Computed values

1. AmZn3P3 (americium zinc phosphide) (Cmcm): r²SCAN electrons per atom (filled shells, Am 6d) 2.3, electrons per atom (filled shells, Am 5f) 6.6, band centre from the Fermi level (filled shells, Am 5f) -0.72 eV, electrons per atom (filled shells, Zn 3d) 10, band centre from the Fermi level (filled shells, Zn 3d) -7.14 eV, electrons per atom (filled shells, P 3p) 4.3
2. GeN2I2 (C2/m): r²SCAN+rVV10 electrons per atom (filled shells, Ge 4s) 2.0, band centre from the valence band top (filled shells, Ge 4s) -6.43 eV, electrons per atom (filled shells, Ge 4p) 1.6, band centre from the valence band top (filled shells, Ge 4p) -2.96 eV, electrons per atom (filled shells, N 2p) 3.0, band centre from the valence band top (filled shells, N 2p) -6.01 eV